compound	symmetry	system	method	remark	result
wurtzite GaN	P63mc	Mg on Ga's site next to a vacancy of Ga, net spin 2 μB at charge -2 and 1 μB at charge -3	HSE06	the pair isn't bound at some charges; such values missed their lab check	emission width at 0 K (hole capture at charge -3) 0.36 eV
MgZnO2	Pmc21	substitutional Cr on the Mg site, alloy with ordered site occupancies	r2SCAN with HSE06 band edges	this method missed its lab check on levels	zero phonon line (hole capture at charge +1) 2.16 eV; relaxation energy (hole capture at charge +1) 1.18 eV; mean phonon energy (hole capture at charge +1) 66 meV; lower bound on the Huang Rhys factor (hole capture at charge +1) 17.9; classical barrier to nonradiative capture (hole capture at charge +1) 0.21 eV; emission width at 300 K (hole capture at charge +1) 0.71 eV
α-cristobalite SiO2(101) with 4.9 single silanols per nm²	-	band of the Hf-O stretch of OH bonded to Hf (mixed with the bend of OH bonded to Hf; the 3rd highest in wavenumber of 3 such; 2 modes per cell) at the reacting site before the step Hf-O-H* + ZnEt2 → Hf-O-ZnEt* + C2H6 (earlier: HfCl4 binds at O-H and loses Cl as HCl, then H2O replaces the grafted group's Cl with OH, releasing HCl (three times)), 1.6 nm² cell	PBEsol	-	mean length of the stretching bonds 2.028 Å
vitreous GeSe	-	reaction Ge-Se + HF → Ge-F + H-Se of one molecule with one Ge-Se bond, one representative reaction site, 2.37 Å bond, target Ge linked to 2 Se and 2 Ge, leaving-group Se linked to 2 Ge at 107° to that bond	r2SCAN+rVV10	a learned potential made the glass; other bonds change too	zero-point correction to the energy of the molecule beside the bond before it reacts (relative to the free gas and the empty glass) 0.04 eV
PtAl2	Fm-3m	Os impurity, chemical potentials bounded by the elemental phases or spontaneous vacancy formation, competing compounds not considered	PBEsol on r2SCAN geometries	the same calculation in r2SCAN missed its lab check	equilibrium activation energy of diffusion by Al vacancies, from its most stable site (Pt-rich) 2.67 eV; equilibrium activation energy of diffusion by Al vacancies, from its most stable site (Al-rich) 7.07 eV
hydroxylated monoclinic HfO2(-111), with 2.3 terminal OH and 2.3 bridging OH per nm²	-	band of the symmetric Hf-O stretch of OH bonded to two Hf (one mode per cell) at the reacting site after the step O-H* + MoOCl4 → O-MoOCl3* + HCl, 1.3 nm² cell	PBEsol	other bonds also changed, which the equation doesn't show; the product may have lower forms	mean length of the stretching bonds 2.116 Å
short-circuited Ir(110)/ZrO2(001)/Ir(110) capacitor with a monoclinic (P21/c) film	-	8 cation planes thick, clamped to the polar phase's lattice, twofold axis a along the polar phase's long axis, fcc Ir strained to fit the film, abrupt single-domain model, at the wider of its two interfaces	r2SCAN+rVV10	not checked against measurements	areal density of contacts from the film's O to the electrode's Ir 7.5 per nm²; shortest length of contacts from the film's O to the electrode's Ir 1.99 Å; mean length of contacts from the film's O to the electrode's Ir 2.06 Å; areal density of contacts from the film's Zr to the electrode's Ir 17.5 per nm²; shortest length of contacts from the film's Zr to the electrode's Ir 2.88 Å; mean length of contacts from the film's Zr to the electrode's Ir 3.21 Å
NiAl	Pm-3m	free-standing (100) slab, 0.72 nm thick,, 5 atomic layers, both faces Al-terminated, with 6.1 N atoms/nm² adsorbed in an ordered layer on the top face, in a competing spin state with moments of up to 0.13 μB that sum to 0.22 μB	r²SCAN	-	relative energy per 11-atom cell (above its nonmagnetic state) -0.002 eV
single Ta adatom on Rh(111) with both in-plane lattice constants reduced by 1.5%	-	-	PBEsol	the same calculation in r2SCAN+rVV10 missed its lab check on metal adatoms	adsorption energy from the free atom (negative if bound) -8.545 eV
P42/nmc tetragonal polymorph of ZrO2 with 3.12% of the anion sites substituted by N and 3.12% by H	-	unstrained Zr32O60N2H2 supercell	r2SCAN+rVV10	this method missed its lab check	energy relative to the polar Pca21 phase 19.0 meV per formula unit
Ge(100)-(2×1) with one OH and one H coadsorbed on each dimer in a non-alternating arrangement along the row	-	C atom (in C9H21O3Ti; bonded to H, O and 2 C; one of 3 alike) of the adsorbed product of the step O-H* + Ti(OiPr)4 → O-Ti(OiPr)3* + iPrOH, adsorption density 0.78 nm⁻²	r2SCAN on r2SCAN+rVV10 geometries	the product may have lower forms	Bader charge of C (ground state) 0.53 e; Bader charge of C (with the core hole, counting its charge) -0.55 e; adsorbate's gain of Bader electrons with the core hole (which overstates the charge transfer) 0.14
Si(111) slab bearing a single chemisorbed OH on every top-layer atom	-	band of the symmetric C-H stretch of CH3 bonded to Si (3 modes per cell) at the reacting site after the step O-H* + SiMe3(NMe2) → O-SiMe3* + HNMe2, 1.2 nm² supercell	PBEsol	not checked against measurements; an idealized termination; the product may have lower forms; rough, from few k-points	infrared intensity (per cell, summed over both in-plane directions) 32 km/mol
single manganese adatom at an A-type step, with its square microfacet, on Ag(111)	-	-	r2SCAN+rVV10	this method missed its lab check on barriers; the adatom is metastable, as it's lower once it enters or rearranges the surface	hopping barrier on the upper terrace 0.051 eV; hopping barrier along the step's foot 0.300 eV; barrier for descending the step by a hop, from its upper edge 0.410 eV; Ehrlich-Schwoebel barrier by a hop (descent saddle less terrace saddle) 0.395 eV; barrier for descending the step by exchange, from its upper edge 0.220 eV; Ehrlich-Schwoebel barrier by exchange (descent saddle less terrace saddle) 0.205 eV
monoclinic ZrO2	P21/c	Cd on Zr's site, charge -1, spin 1/2, about C1 symmetry, nucleus: Zr with 7 O at 2.06 to 2.29 Å, 2.15 Å from the atom with the most spin	HSE06	this charge is never the stable one	quadrupole coupling eQVzz/h of ⁹¹Zr 27.2 MHz; field-gradient asymmetry η 0.48; net spin on the atom (in its Voronoi cell) -0.009 electrons; net s spin on the atom (in its PAW sphere) -0.002 electrons; net p spin on the atom (in its PAW sphere) -0.001 electrons; net d spin on the atom (in its PAW sphere) -0.007 electrons
lithium- and hafnium-codoped wurtzite GaN, with 8.33% and 16.7% of cation sites occupied, respectively	-	cell relaxed to zero stress, single Ga36Hf8Li4N48 SQS, all units switched together via the layered hexagonal phase	r2SCAN+rVV10	-	mean travel of the anions relative to the cations 1.220 Å; effective charge of an anion over its travel -3.01 e
Ru substituting for Al at the Σ5 (310)[001] symmetric tilt grain boundary in θ-CuAl2	-	solute coverage of 1.1 nm⁻²	RPBE	not checked against measurements; may include another fault beside the boundary	segregation energy from the same sort of site in bulk CuAl2 (negative if bound) (most stable site) -0.73 eV